V_O with added F near the a-HfO$_2$/a-In$_3$GaZn$_2$O$_8$ interface, 0.1 Å into the amorphous HfO2 from interface 1
functional: r2SCAN
remark: one site in one model; shallow levels aren't counted
most stable charge state over the full E$_F$ range of the a-In$_3$GaZn$_2$O$_8$ bandgap: 1 e